| Crystal | Symmetry | Method | Result |
|---|---|---|---|
| trigonal SrVSeO6 | P-31c, No. 163 | r2SCAN meta-GGA | E_above_hull 147 meV per atom; cohesive energy (E_coh) 4.91 eV/atom; theoretical density 4.52 g/cm³ |
| Tl2Sc2USe6 | C2/m | r2SCAN+rVV10 | electron band mass 2.90 m_0 |
| orthorhombic Y5As4Se | Immm, No. 71 | r2SCAN meta-GGA | closest Y–As contact distance 2.84 Å; closest Y–Se contact distance 2.90 Å |
| orthorhombic Rb2PbF4 | Pbam, No. 55 | r2SCAN meta-GGA | electron DOS effective mass 1.9 m_0; effective density of states for electrons at T = 300 K 6.8e+19 cm⁻³; E_CB2 − E_CB1 0.00 eV; hole effective mass 4.3 m_0; hole DOS effective mass 8.5 m_0; valence band effective density of states N_v at 300 K 6.2e+20 cm⁻³ |
| rhombohedral Y2Fe17N3 | - | r2SCAN meta-GGA | ρλ along the worst axis 31.6 ×10⁻¹⁶ Ω m²; spin polarization of the current 35 % |
| orthorhombic Ti3PdPt2ZnIn2 | Amm2, No. 38 | r2SCAN meta-GGA | average Ti Bader charge 1.39 e; average Pd Bader charge -1.01 e; average Pt Bader charge -1.64 e; average Zn Bader charge 0.00 e; average In Bader charge 0.06 e |
| hexagonal Mg3Ir2PtIn3 | P-62m, No. 189 | r2SCAN meta-GGA | spectral width of the hyperbolic regime 0.00 eV; average interband contribution to Im(ε) in the 800–2500 nm range 43 |
| hexagonal YPd2In | P63/mmc, No. 194 | r2SCAN meta-GGA | D(E_F) 0.58 per eV per atom |
| orthorhombic Rh3Ga | Pmmn, No. 59 | r2SCAN meta-GGA | mean atoms-in-molecules (AIM) basin volume for Rh 14.7 Å3; mean atoms-in-molecules (AIM) basin volume for Ga 10.9 Å3 |
| cubic MnCoPdAl | F-43m, No. 216 | r2SCAN meta-GGA | mean atoms-in-molecules (AIM) basin volume for Mn 10.8 Å3; mean atoms-in-molecules (AIM) basin volume for Co 14.8 Å3; mean atoms-in-molecules (AIM) basin volume for Pd 20.5 Å3; mean atoms-in-molecules (AIM) basin volume for Al 6.6 Å3 |
| triclinic SrCr2(P2O7)2 | P-1, No. 2 | r2SCAN+U | effective mass of holes in a direction inclined at 4° to [11−1] 2.0 m_0; m* of holes at 12° from the a-axis 2.9 m_0 |
| tetragonal Ca2Rh3CuGe4 | P-4m2, No. 115 | r2SCAN meta-GGA | incompressibility 115 GPa |
| CsKMoO4 | P21/m | r2SCAN with spin–orbit coupling | electronic band gap at the r2SCAN+SOC level 5.06 eV |
| tetragonal Sr3TiVO7 | I4mm, No. 107 | r2SCAN+U | number of 3d electrons per titanium atom in filled states 1.9; centroid of the occupied Ti 3d PDOS (E_VBM = 0) -5.02 eV; number of 3d electrons per vanadium atom in filled states 2.9; centroid of the occupied V 3d PDOS (E_VBM = 0) -4.10 eV; number of 2p electrons per oxygen atom in filled states 5.1; centroid of the occupied O 2p PDOS (E_VBM = 0) -3.84 eV |
| trigonal GeAsTe3 | P-31m, No. 162 | r2SCAN meta-GGA | r2SCAN-calculated gap in the absence of spin-orbit effects 0.44 eV |
| tetragonal Ra3Np2N6 | I4/mmm, No. 139 | r2SCAN meta-GGA | number of 6d electrons per neptunium atom in filled states 2.3; occupied Np 6d band centre relative to E_F -3.31 eV; number of 5f electrons per neptunium atom in filled states 3.9; occupied Np 5f band centre relative to E_F -1.20 eV; number of 2p electrons per nitrogen atom in filled states 3.9; occupied N 2p band centre relative to E_F -1.85 eV |
| orthorhombic CsCdHSe2 | Cmme, No. 67 | r2SCAN+rVV10 | electric field gradient (EFG) V_zz at hydrogen nuclei 0.23 ×10²¹ V/m²; (V_xx − V_yy)/V_zz at the H site 0.17; magnitude of e²qQ/h at the H site 0.016 MHz; highest H NQR frequency 0.012 MHz; electric field gradient (EFG) V_zz at selenium nuclei 6.45 ×10²¹ V/m²; (V_xx − V_yy)/V_zz at the Se site 0.12 |
| rhombohedral Y2Ru3Si | R-3m, No. 166 | r2SCAN meta-GGA | plasma energy 2.48 eV; √⟨v_F²⟩ 2.26 ×10⁵ m/s; electrical resistivity times electron MFP 19.3 ×10⁻¹⁶ Ω m²; ħω_p,min 2.22 eV; ω_p,max 2.60 eV; ρ × λ (best axis) 17.4 ×10⁻¹⁶ Ω m² |
| tetragonal Y2RuPdC | P4/mmm, No. 123 | r2SCAN meta-GGA | electric field gradient (EFG) V_zz at yttrium nuclei -15.1 ×10²¹ V/m²; (V_xx − V_yy)/V_zz at the Y site 0.52; electric field gradient (EFG) V_zz at ruthenium nuclei -30.1 ×10²¹ V/m²; (V_xx − V_yy)/V_zz at the Ru site 0.00; magnitude of e²qQ/h at the Ru site 334 MHz; highest Ru NQR frequency 100 MHz |
| tetragonal Rb2NiO2 | I4/mmm, No. 139 | r2SCAN+U | incompressibility 30 GPa |
| tetragonal La2Ni4GaP3 | P-4m2, No. 115 | r2SCAN meta-GGA | shear modulus 71.3 GPa; elastic modulus 182 GPa; Poisson's ratio 0.28; theoretical density 7.16 g/cm³; bulk modulus of elasticity 135 GPa; universal anisotropy factor A_U 0.40 |
| monoclinic Rb2Mg2S3 | C2/m, No. 12 | r2SCAN+rVV10 | average Rb Bader charge 0.81 e; average Mg Bader charge 1.67 e; average S Bader charge -1.65 e |
| triclinic ZnFeP2O7 | P-1, No. 2 | r2SCAN+U shifted to the HSE06 gap | n (λ = 589 nm, E at 35° to c) 1.72; refractive index at 589 nm in a direction 45° from the a axis 1.74; refractive index at 589 nm in a direction 29° from the b axis 1.76 |
| cubic Ra2MnZrO6 | Fm-3m, No. 225 | r2SCAN+U | V/N 13.7 A^3/atom |